First-principles data

Al₂In₄P₃Sb₂As (R3) by hybrid DFT (HSE06) (remark: doubtful: it includes the strain energy of another functional's geometry) → ΔH_mix relative to In₄Al₂P₃As₃ (R3) and In₄Al₂P₃Sb₃ (R3) 7.806 meV per atom